Calculated properties

A Mo_{Nb} center (next to 1 C and 4 N) in AlNbCN (P3m1, trigonal) (1 in 12) was studied in r2SCAN+rVV10, where its substitution energy equals 1.3 eV.

K at the Rb position (4-fold site) in Rb$_2$PdO$_2$ (Cmc2$_1$, orthorhombic) (sublattice concentration 1/12) was studied in MACE-MPA-0 (machine-learned potential), where its substitution energy equals -0.2 eV.

A Mn_{Ru} center in Ta6CrRu (I4/mmm, tetragonal) (1 in 4) was studied in DFT-PBEsol, where its substitution energy equals 0.8 eV.

Within PET-OMat-S (machine-learned potential), a Cd_{Zn} center in ZrCuSiAs-type LaZnAsO (1 in 8) is found to have a substitution energy of 0.4 eV.

Within hybrid DFT (HSE06), an In_{Cu} center in SrCu3O4 (Pm-3n, cubic) (1 in 12) is found to have a substitution energy of -1.7 eV.

A Ba_{La} center in LaNiGa3 (I4mm, tetragonal) (1 in 5) was studied in DFT-PBEsol, where its substitution energy equals 1.4 eV.

Within DFT (r2SCAN), a Ta_{Ti} center in TiAl2 (I4_1/amd, tetragonal) (1 in 8) is found to have a substitution energy of 0.5 eV.

Within DFT-PBEsol, Mn substituting for Mo in TiTa2Mo6 (P-31m) (1 in 18) is found to have a substitution energy of 0.4 eV.

A Br_{Se} center (site 3 of 5) in NbMo3S3Se5 (Cm, monoclinic) (1 in 10) was studied in SevenNet-0 (machine-learned potential) (remark: doubtful: it includes the strain energy of another functional's geometry), where its substitution energy equals 0.6 eV.

A Pb_{Sb} center in Sr4SbTe3 (Pm-3m, cubic) (1 in 4) was studied in hybrid DFT (HSE06), where its substitution energy equals 0.9 eV.

A Pb_{In} center in HgInCl (I4/mmm, tetragonal) (1 in 10) was studied in DFT (LDA) (remark: doubtful: it includes the strain energy of another functional's geometry), where its substitution energy equals 0.3 eV.

A Rh_{Cr} center in MoSi2-type Cr2Al (1 in 18) was studied in vdW-DF-cx (remark: doubtful: it includes the strain energy of another functional's geometry), where its substitution energy equals -1.0 eV.

A Zn_{V} center in MgV2O4 (I4_1/amd, tetragonal) (1 in 8) was studied in DFT (r2SCAN) (remark: doubtful: the reference from which the result counts may be unsound), where its substitution energy equals 2.2 eV.

Within DFT-PBEsol, a Sc_{Y} center (next to 12 Cu, 1 Ga and 3 Y) in Y3Cu8Ga (Cm, monoclinic) (1 in 9) is found to have a substitution energy of 0.0 eV.

A Te_{As} center (site 7 of 7) in In5Ga2As7 (P1, triclinic) (1 in 14) was studied in r2SCAN+D3(BJ)-ATM (remark: doubtful), where its substitution energy equals 0.6 eV.

Within DFT (r2SCAN), an Al_{In} center (site 2 of 3) in In3B3P5As (P3m1, trigonal) (1 in 9) is found to have a substitution energy of -1.4 eV.